Calculations on RbKZn2P2 (P-3m1) with DFT-PBEsol yield an average electron effective mass of 0.14 m_e.

With mBJ, we obtain for tetragonal SnSi2Ge3 (I-4m2) an average electron effective mass of 0.25 m_e.

Calculations on Cu2GaAlO4 (P-3m1) with PBEsol+U+D3 yield an average electron effective mass of 0.49 m_e.

Calculations on Ba2AuN (R-3m) with DFT-PBEsol yield an average electron effective mass of 0.20 m_e.

With DFT-PBEsol, we obtain for BaSr2S3 (Immm) an average electron effective mass of 0.49 m_e.

Calculations on In5PAs4 (Imm2) with DFT-r2SCAN (remark: doubtful: the gap is so narrow that the bands may be inverted) yield an average electron effective mass of 0.02 m_e.

Calculations on trigonal PbCd3S2Te2 (P3m1) with TASK yield an average electron effective mass of 0.33 m_e.

With DFT-r2SCAN, we obtain for SrCaO2 (P4/nmm) (2 + 2 superlattice) (remark: doubtful) an average electron effective mass of 0.54 m_e.

With DFT (LDA), we obtain for MgHgS2 (Cm) an average electron effective mass of 0.13 m_e.

Calculations on rhombohedral barium hafnium sulfide (R-3c) with MS1 yield an average electron effective mass of 0.34 m_e.

With DFT (LDA), we obtain for Ba5AsP7 (Cm) an average electron effective mass of 0.39 m_e.

Calculations on Pb4SSeTe2 (R-3m) with r²SCAN+rVV10 yield an average electron effective mass of 0.15 m_e.

With r²SCAN+D3(BJ)-ATM, we obtain for rhombohedral YAl3O6 (R-3) an average electron effective mass of 0.47 m_e.

Calculations on rhombohedral HfV3S6 (R-3) with HSE03 yield an average electron effective mass of 1.25 m_e.

With DFT-r2SCAN, we obtain for orthorhombic Zn3Se2Te (Imm2) an average electron effective mass of 0.12 m_e.

Calculations on rhombohedral Si3H12GaN (R3m) with PBEsol+D3(BJ) yield an average electron effective mass of 1.18 m_e.

Calculations on monoclinic CoPb2I6 (C2/m) with MS0 (remark: doubtful) yield an average electron effective mass of 5.91 m_e.

With MVS, we obtain for monoclinic Na2AsInTe4 (P2/m) an average electron effective mass of 0.30 m_e.

With DFT (LDA), we obtain for Mg5HgS2Te4 (P3m1) an average electron effective mass of 0.11 m_e.

Calculations on tetragonal AgBiOSe (P4/nmm) with rMGGAC yield an average electron effective mass of 0.22 m_e.

With vdW-DF2, we obtain for tetragonal LiAgGa2S4 (I-42m) an average electron effective mass of 0.21 m_e.

Calculations on tetragonal Ca4Sc2Ga4O13 (I-42m) with DFT-r2SCAN yield an average electron effective mass of 0.47 m_e.

With TASK, we obtain for cubic Mg4GaNbO8 (F-43m) (remark: doubtful) an average electron effective mass of 3.21 m_e.

Calculations on Cs3K2LiSb2 (R-3m) with DFT-r2SCAN yield an average electron effective mass of 0.21 m_e.